DFT results

Within BEEF-vdW, the Cr1 O4 Sn1 (100) surface (space group #119) (3.8 Å thick film) is found to have an IP of 6.3 eV. Within PBEsol, Cl incorporated on the Se sublattice (ClSe) (site 1 of 2) in Se2 Te1 Zn3 (space group #156) (substitution level 1/8) is found to have a calculated largest gap near EF of 0.341 eV and a calculated HOMO-LUMO energy gap ΔEHL of 0.000 eV. the Be1 Hg3 Te4 (100) surface (space group #121) (9.4 Å thick film) was studied in HSE06, where its specific surface energy equals 0.4 J m⁻². The neutral Li interstitial (Li(i)) in ordered Ta0.5Nb0.5WS4 (space group #156) (supercell size: 36 atoms, reference: pure elements) was studied in MACE-MPA-0 (machine-learned potential) (remark: doubtful: it includes the strain energy of another functional's geometry), where its formation energy E_f equals -1.5 eV. Within r2SCAN, Ca3 La1 Pt8 (space group #8) is found to have a unit-cell edge length a of 9.422 Å, a cell parameter along the b axis of 5.441 Å and a unit cell dimension c of 9.433 Å. the In1 Rh5 Ta4 (110) surface (space group #123) (8.1 Å thick film) was studied in HSE06, where its vacuum work function equals 4.5 eV. Within LDA, Au1 Co2 Zr3 (space group #123) (remark: doubtful: the cells may be in different spin or electronic states, so their differences needn't come from the stated change) is found to have a DOS near EF (about ±0.4 eV) of 1.064 states/eV per atom. the ordered Mg0.2Zn0.8Zr (101) surface (space group #123) (13.0 Å thick film) was studied in PBEsol, where its vacuum work function equals 3.9 eV. Within r2SCAN, Bi substituting for Sc (next to 3 Se) in Sc7Co2Se2 (space group Imm2) (1 in 21) is found to have a unit-cell edge length a of 3.531 Å, a cell parameter along the b axis of 13.55 Å, a unit cell dimension c of 9.082 Å, a ⟨d⟩ from the doped site to its 3 NNs of 3.213 Å and a ΔV_atom/V_atom of 1.631 %. Within r2SCAN, Si incorporated on the Sb sublattice (SiSb) (site 2 of 4) in a sheet of ordered Sb2Se1.5Te1.5 (substitution level 1/8) is found to have a unit-cell edge length a of 4.136 Å, a cell parameter along the b axis of 7.194 Å, a thickness t measured between outermost atomic centres of 7.159 Å, a ⟨d⟩ from the doped site to its 6 NNs of 2.754 Å and a change in the in-plane area per atom of -0.947 %. The neutral Ge vacancy (VGe) in wurtzite-stannite Cu2MnGeSe4 (supercell size: 32 atoms, reference: pure elements) was studied in PBEsol, where its formation energy E_f equals 1.6 eV. A neutral N vacancy (site 6 of 7) in Al8N7P (space group Cm) (32-atom cell, from the pure elements) was studied in MACE-MPA-0+D3(BJ) (machine-learned potential), where its formation energy E_f equals 4.2 eV.